DFT results

| Crystal | Case | Functional | Remark | Result |
|---|---|---|---|---|
| polar orthorhombic (Pca21) HfO2 with Ce on 6.25% of the cation sites | (111) film at -1% biaxial strain, one quasi-random Hf30Ce2O64 cell | r²SCAN+rVV10 | - | V per cation 33.25 Å^3; average anion off-centering along the polar direction, relative to the fluorite sites 0.284 Å; σin-plane, mean (+ tensile, − compressive) -3.8 GPa |
| Lu-doped wurtzite AlN with Lu on 33.3% of cation sites | (0001) film, εxx = εyy = +1%, single SQS cell (Al32Lu16N48) | r²SCAN+rVV10 | - | V per cation 24.47 Å^3; lattice constant ratio (c/a) 1.511; mean internal coordinate u 0.3976; σin-plane, mean (+ tensile, − compressive) 2.8 GPa |
| Mg-doped wurtzite ZnO with Mg on 25% of cation sites, filling adjacent (0001) planes one after another | fully relaxed Zn36Mg12O48 supercell | r²SCAN+rVV10 | - | V per cation 23.43 Å^3; lattice constant ratio (c/a) 1.592; mean internal coordinate u 0.3831 |
| Pca2₁ ZrO2 with 6.25% Ce on the cation sites | Zr30Ce2O64 SQS supercell, one configuration, matched to the polar phase's (001) plane at +1% biaxial strain, own lowest-energy orientation | r²SCAN+rVV10 | - | V per cation 34.72 Å^3; σin-plane, mean (+ tensile, − compressive) 2.8 GPa |
| Pca2₁ HfO2 with 12.5% Ce on the cation sites | (111) film, εxx = εyy = +2%, single SQS cell (Hf28Ce4O64) | r²SCAN+rVV10 | - | V per cation 34.95 Å^3; average anion off-centering along the polar direction, relative to the fluorite sites 0.248 Å; σin-plane, mean (+ tensile, − compressive) 6.7 GPa |
| polar o-HfO2 with 6.25% of the cations replaced by Al and 1.56% of the O sites left vacant as compensation | (001) film, biaxial strain ε = -3%, one Hf30Al2O63 quasirandom cell, lowest-lying unconstrained +P to −P path found, 32 f.u. | r²SCAN+rVV10 | - | transition-state volume per cation 31.71 Å^3; computed VBM–CBM gap (at the transition state) 4.43 eV |
| (Al, Ga)-codoped Hf0.5Zr0.5O2 in the antipolar Pbca structure (3.12% and 3.12% cation substitution, respectively, with compensating vacancies at 1.56% of O sites) | 0 GPa, Hf15Zr15AlGaO63 quasirandom supercell, single configuration | r²SCAN+rVV10 | - | V per cation 33.00 Å^3 |
| Ga-doped wurtzite Al0.75Sc0.25N with Ga on 16.7% of cation sites | (0001) film, εxx = εyy = -3%, single SQS cell (Al28Sc12Ga8N48) | r²SCAN+rVV10 | - | V per cation 22.03 Å^3; lattice constant ratio (c/a) 1.658; mean internal coordinate u 0.3761; σin-plane, mean (+ tensile, − compressive) -11.6 GPa |
| polar orthorhombic (Pca21) ZrO2 with Ba on 3.12% of the cation sites and Nb on 6.25% of the cation sites | stress-free, one quasi-random Zr29Nb2BaO64 cell | r²SCAN+rVV10 | - | V per cation 34.24 Å^3; average anion off-centering along the polar direction, relative to the fluorite sites 0.293 Å |
| wurtzite AlN with Mg on 4.17% of the cation sites and Zr on 4.17% of the cation sites | stress-free, one quasi-random Al44Mg2Zr2N48 cell | r²SCAN+rVV10 | - | V per cation 21.28 Å^3; lattice constant ratio (c/a) 1.591; mean internal coordinate u 0.3835 |
| polar Pca2₁ HfO2 with cation-site fractions of 3.12% In and 3.12% Nb | 0 GPa, Hf30InNbO64 quasirandom supercell, single configuration | r²SCAN+rVV10 | - | V per cation 33.11 Å^3; average anion off-centering along the polar direction, relative to the fluorite sites 0.285 Å |
| (Al, Sc)-codoped Pbcn HfO2 with 6.25% Al and 6.25% Sc on the cation sublattice and 3.12% compensating vacancies on the O sublattice | 0 GPa, Hf28Al2Sc2O62 quasirandom supercell, single configuration | r²SCAN+rVV10 | - | V per cation 35.57 Å^3 |
| (Y, Ce)-codoped Pbcn HfO2 with 6.25% Y and 3.12% Ce on the cation sublattice and 1.56% compensating vacancies on the O sublattice | 0 GPa, Hf29Y2CeO63 quasirandom supercell, single configuration | r²SCAN+rVV10 | - | V per cation 36.51 Å^3 |
| polar Pca2₁ HfO2 with cation-site fractions of 6.25% Al and 6.25% Ta | (001) film, εxx = εyy = 0%, single SQS cell (Hf28Al2Ta2O64) | r²SCAN+rVV10 | - | V per cation 32.71 Å^3; average anion off-centering along the polar direction, relative to the fluorite sites 0.257 Å; σin-plane, mean (+ tensile, − compressive) 0.0 GPa |
| wurtzite AlN with Ga on 8.33% of the cation sites | stress-free, one quasi-random Al44Ga4N48 cell | r²SCAN+rVV10 | - | V per cation 20.90 Å^3; lattice constant ratio (c/a) 1.606; mean internal coordinate u 0.3810 |
| polar Pca2₁ HfO2 with cation-site V and anion-site N fractions of 12.5% and 6.25% respectively | zero stress, single Hf28V4O60N4 SQS, homogeneous polarization switching via the tetragonal phase | r²SCAN+rVV10 | the tetragonal structure is distorted | transition-state volume per cation 33.25 Å^3; computed VBM–CBM gap (at the transition state) 2.18 eV |
| Pca2₁ HfO2 with 37.5% Ce on the cation sites | fully relaxed, one Hf20Ce12O64 SQS, lowest unconstrained polarization switching pathway found for 32 f.u. | r²SCAN+rVV10 | the polar phase is strongly distorted | transition-state volume per cation 36.09 Å^3; computed VBM–CBM gap (at the transition state) 2.23 eV |
| Al0.67Sc0.33N in the flat-layer P6_3/mmc-type hexagonal structure (planarity imposed), 8.33% of cation sites occupied by Y | 0 GPa, Al28Sc16Y4N48 quasirandom supercell, single configuration | r²SCAN+rVV10 | - | V per cation 23.04 Å^3; lattice constant ratio (c/a) 1.255 |
| Ge-doped monoclinic Hf0.5Zr0.5O2 (P21/c) with 6.25% of cation sites substituted | Hf15Zr15Ge2O64 SQS supercell, one configuration, matched to the polar phase's (001) plane at +3% biaxial strain, own lowest-energy orientation | r²SCAN+rVV10 | - | V per cation 35.13 Å^3; σin-plane, mean (+ tensile, − compressive) 4.9 GPa |
| ZrO2, tetragonal, S.G. P42/nmc | pinned to the (111) surface mesh of the polar phase at -3% biaxial strain, own lowest-energy film orientation | r²SCAN+rVV10 | the tetragonal cell is distorted, and is tetragonal only on average | V per cation 34.89 Å^3; σin-plane, mean (+ tensile, − compressive) 1.7 GPa |
| layered hexagonal (held flat) Ga0.75Sc0.25N with compensating vacancies on 2.08% of the cation sites and compensating vacancies on 2.08% of the N sites | 0 GPa, Ga35Sc12N47 quasirandom supercell, single configuration | r²SCAN+rVV10 | - | V per cation 23.13 Å^3; lattice constant ratio (c/a) 1.341 |
| t-HfO2:Dy (P42/nmc) with 12.5% Dy on the cation sublattice and 3.12% charge-compensating V_O on the O sublattice | 0 GPa, Hf28Dy4O62 quasirandom supercell, single configuration | r²SCAN+rVV10 | the tetragonal cell is distorted, and is tetragonal only on average | V per cation 33.45 Å^3 |
| polar o-ZrO2 with 6.25% of the cations replaced by Zn and 3.12% of the O sites left vacant as compensation | unstressed, one Zr30Zn2O62 SQS, uniform polarization inversion, SA-type oxygen displacement across the cation planes, Pbcm structure on the path | r²SCAN+rVV10 | includes an atom's hop to another site | transition-state volume per cation 33.20 Å^3; computed VBM–CBM gap (at the transition state) 3.60 eV |
| nonpolar orthorhombic Pbcn HfO2 co-doped with 6.25% Ta on the cation sublattice and 3.12% N on the anion sublattice | 0 GPa, Hf30Ta2O62N2 quasirandom supercell, single configuration | r²SCAN+rVV10 | - | V per cation 36.31 Å^3 |